Simulation summary

Calculations on the band of the bend of OH bonded to three Zn (the higher in wavenumber of 2 such; 4 modes per cell) at the reacting site before the step O-H* + HfCl4 → O-HfCl3* + HCl on hydroxylated w-ZnO(0001) with a bridging OH density of 5.6 nm⁻² (1.1 nm² cell) with rev-vdW-DF2 (remark: not checked against measurements; the slab has an unscreened polarization field) yield an IIR per cell (E ⊥ surface) of 2.5 km/mol.
Calculations on an Os_Si center in beta-silicon nitride in P6₃/m, hexagonal (charge -1, spin 1/2, about Cs symmetry, nucleus: Si with 4 N at 1.67 to 1.73 Å, 3.15 Å from the atom with the most spin) with HSE06 yield a net spin within the atom's Voronoi cell of 0.007 electrons, a s-orbital spin population in the atom's PAW sphere of 0.001 electrons, a spin-up minus spin-down p occupation in the atom's PAW sphere of 0.003 electrons and a d contribution to the site's PAW-sphere spin magnetisation of 0.002 electrons.
With HSE06, we obtain for an O vacancy with added F near the interface of amorphous ZrO2 on amorphous Al2O3 (1.9 Å into the amorphous Al2O3 from interface 1) (remark: one site in one model; a lower structure may be missing; not checked against measurements) a binding energy of F relative to a free F atom (positive if bound), Fermi level at the VBM of amorphous ZrO₂ of 1.37 eV and an energy required to remove the F atom to a free atom, with the Fermi level at midgap of amorphous ZrO₂ of 3.90 eV.
With harmonic transition-state theory on rev-vdW-DF2, we obtain for the reaction C6H6* → CHCHCHCHCHCH* on Ir(100) (remark: this method missed its lab check on barriers) a log10 k_fwd (s⁻¹) at 200 °C of -2.9, a log10 k_fwd (s⁻¹) at 300 °C of -0.2, a log10 k_fwd (s⁻¹) at 400 °C of 1.7, a log10(k_rev/s⁻¹) at 300 °C of 2.0 and a log10 of the reactive sticking coefficient at 300 °C of 0.0.
With r2SCAN, we obtain for the recoil ejection of SiO2 from the surface of Si0.5Ge0.5(100)-(2×1), with one H on each dimer atom, then modified (added O: 1.6 per nm²) (kick along the outward normal to the group SiO2 as a whole with ligands that it shared with its neighbours, which has 1 Si-Si, 1 Si-Ge and 2 O-Si bonds to the surface and whose Si lies 2.70 Å below the highest atom, 1.22 nm² cell at 0 K) (remark: Bader's method divides the host's own bonds unreliably) a Bader charge on the kicked Si atom before the kick of 1.84 e, a mean Bader charge ⟨q_Ge⟩ of its bonding partners before the recoil of -0.07 e and a mean Bader charge ⟨q_Si⟩ of its bonding partners before the recoil of 0.97 e.
Calculations on AlSb:O (F-43m, N_O = 5.4×10²⁰ cm⁻³, 3.12% of Sb sites) (periodic array of neutral dopants, at the undoped r2SCAN+rVV10 lattice, site symmetry 3m, no spin-orbit coupling) with TASK on r2SCAN geometries (remark: not checked against measurements) yield an EV(doped) − EV(undoped) with the host cores aligned of -0.042 eV, a VBM spectral weight of 79 %, a percentage contribution of oxygen to the valence band maximum (VBM) of 0.5 %, an energy of the minority-spin valence band edge relative to the majority-spin edge of 0.032 eV, a CBM shift upon doping, with host-core alignment of 0.001 eV and a remaining spectral weight at the bottom of the conduction band of 77 %.
With r2SCAN+rVV10 + harmonic transition-state theory on rescaled r2SCAN geometries and vibrations, we obtain for phosphorus interstitial migration in tantalum disilicide (TaSi₂) in P6₂22, hexagonal (on the way P takes a site of Si and pushes that atom out, in the fastest direction, along [001], under 1 bar of P2, as if the solution stayed dilute and no compound formed) (remark: not checked against measurements; one saddle of the network is mostly a move of host atoms, with an assumed prefactor) a log10 permeability in atoms/(m·s) at 100 °C of -34.3, a log10 permeability in atoms/(m·s) at 400 °C of -11.4 and a log10 permeability in atoms/(m·s) at 800 °C of -0.7.
Calculations on the reaction Ti(N(CH3)2)2Cl2* → Ti(CH3NCH2)(N(CH3)2)Cl2* + H* on Si-terminated C54-TiSi2(111) precovered with 5.1 I per nm² (1.36 nm² cell) with RPBE//rev-vdW-DF2 (remark: it binds differently on the clean surface) yield a change in transition-state energy from the clean surface, with both energies relative to the gas of 0.44 eV.
With harmonic transition-state theory on optB88-vdW//rev-vdW-DF2, we obtain for the surface reaction CHCHC(CC)CC_ads → CCHC(CC)CC_ads + H_ads on RuAl(110), Al/Ru termination (remark: the same calculation in rev-vdW-DF2 missed its lab check on barriers) a log10 k_fwd (s⁻¹) at 200 °C of 11.0, a log10 k_fwd (s⁻¹) at 300 °C of 11.5, a log10 k_fwd (s⁻¹) at 400 °C of 11.8 and a 300 °C reverse rate constant per site at unit coverages, log10(k/s⁻¹) of 9.1.
Calculations on intact adsorbed Cr(CO)6 on Ru(0001)-(2×2) with 0.25 ML of O in hcp sites (coverage 0.99 per nm²) with r2SCAN on r2SCAN+rVV10 geometries (remark: at best metastable, as a reacted form is lower) yield a work function (WF) of the surface with the adsorbed species of 5.23 eV.
Calculations on an extra oxygen atom in an interstitial position near the boundary between HfO₂ (amorphous) and MoS₂ (monolayer) (0.0 Å into the monolayer MoS2 from interface 2, bonded to 1 Hf + 1 S at charge 0, bonded to 1 Hf + 1 S at charge -2) with HSE06+D3(BJ) (remark: one site in one model; includes a wider rearrangement of the stack; not converged with the cell's size; this method missed its lab check) yield an effective correlation energy U_eff at charge state -1 of -0.08 eV.
With PBE0-D3(BJ) on r2SCAN+rVV10 geometries, we obtain for one Kr atom in amorphous LaAlO3 (at one cell's bottleneck, in a ring of 2 Al, 2 La and 4 O atoms, centred 2.11 Å from the nearest atom of the undisturbed glass, closest contact Kr to O 2.54 Å) (remark: not checked against measurements; a learned potential made the glass; bonds of the glass change; a lower path may be missing) an energy barrier for permeation from the gas phase to the highest saddle point on the most favourable path through the glass of 4.51 eV.
With LAK on r2SCAN geometries, we obtain for a Zn atom (bonded to 4 O; 1.98 Å from the defect) at an O vacancy (charge +2; the missing O was bonded to 1 In and 2 Zn; nearest metals Zn at 2.0 Å, In at 2.0 Å, Zn at 2.1 Å, Ga at 3.5 Å and In at 3.7 Å) in amorphous multicomponent oxide with In, Ga and Zn cations in a mole ratio of 1:2:1 (remark: such values missed their lab check; a learned potential made the glass; includes a lasting rearrangement of the glass; the sign means little, as η is near 1) a zinc-67 quadrupolar coupling C_Q of 29.6 MHz.
With CCSD(T)//ωB97X-D3(BJ), we obtain for the gas-phase dissociation InCl3(NCMe) → InCl2(NCMe) + Cl (NCMe: acetonitrile) (remark: not checked against measurements) a bond dissociation energy at 0 K of 4.00 eV.
Calculations on interstitial O near the interface of amorphous Al2O3 on amorphous In3GaZn2O8 (2.9 Å into the amorphous Al2O3 from interface 2, bonded to 2 Al + 1 In at charge +2, bonded to 2 Al + 1 Zn at charge -2) with TASK (remark: one site in one model; includes a wider rearrangement of the stack; the defect moves or rebonds away from this site; its depth differs with its charge; the same calculation in HSE06 missed its lab check) yield an effective correlation energy U_eff at charge state +1 of 0.36 eV.
Calculations on an In atom (bonded to 6 O; 3.78 Å from the defect) at an O vacancy (charge 0; the missing O was bonded to 4 In; nearest metals In at 1.9 Å, In at 1.9 Å, In at 2.3 Å, In at 2.4 Å and In at 3.8 Å) in amorphous In-Zn mixed oxide with a molar In-to-Zn ratio of 5:1 with HSE06 on r2SCAN geometries (remark: such values missed their lab check, which had only other elements; a learned potential made the glass; it may ionize in a larger cell; the sign means little, as η is near 1) yield a nuclear quadrupole interaction constant C_Q(¹¹⁵In) of -164 MHz.